Calculated properties

formula, space group, theory, remark, calculated band gap with SOC [eV]
HoAuSn, P63mc, DFT-r2SCAN, 4f levels left out, 0.00
BaHfP2, R-3m, DFT-HSE06, -, 0.00
BaMo6Te8, R-3, r2SCAN+rVV10, -, 0.00
Ba4SrPu3O12, C2/m, r2SCAN+U, -, 0.87
Mg3Ag2Au2, C2/m, DFT-r2SCAN, -, 0.00
Ba6Au3F, Cmc21, DFT-r2SCAN, -, 0.00
La3SbSe2, Immm, DFT-HSE06, -, 0.00
MnPuO4, Cmmm, r2SCAN+U, -, 0.00
Ta3Se8Br6, P-1, DFT-HSE06, -, 0.00
Ca2IrCu3Ge4, P-4m2, DFT-r2SCAN, -, 0.00
Ba6PSe2I3, C2/m, DFT-HSE06, -, 0.00
Pd3BiSb, C2/m, DFT-r2SCAN, -, 0.00
Cu3Au4Ga, Cmmm, DFT-r2SCAN, -, 0.00
Ni4IrGa5, P4/mmm, DFT-r2SCAN, -, 0.00
Pb15TiO17, Pmm2, DFT-HSE06, -, 1.88
Sr8In2Sn, C2/m, DFT-r2SCAN, -, 0.00
RhPdAgSn, F-43m, DFT-r2SCAN, -, 0.00
NiSiTe, Pca21, DFT-HSE06, -, 0.00
MgAu6Bi, P4/mmm, DFT-r2SCAN, -, 0.00
SrAu4In4, P42/nmc, DFT-r2SCAN, -, 0.00
AcRhSbO, P4/nmm, DFT-r2SCAN, -, 0.00
Sr6Au5Bi, Cmmm, DFT-r2SCAN, -, 0.00
HfNi2Sn2, P4/nmm, DFT-r2SCAN, -, 0.00
Ca2RuPt3Si4, P-4m2, DFT-r2SCAN, -, 0.00
PbMgPuO6, P-31c, DFT-r2SCAN, -, 0.00
Ba2YPt4Sn3, P-4m2, DFT-r2SCAN, -, 0.00
Na3LiSb2S6, C2/m, DFT-HSE06, -, 0.00
CoPd12Sn3, P4/mmm, DFT-r2SCAN, -, 0.00
Sc3Rh2IrSn3, P-62m, DFT-r2SCAN, -, 0.00
BaHf2CuP4, Cmcm, DFT-r2SCAN, -, 0.00
SnTe3, P4/mmm, r2SCAN+rVV10, -, 0.00
AgCuSb2Se4, C2, r2SCAN+rVV10, -, 0.00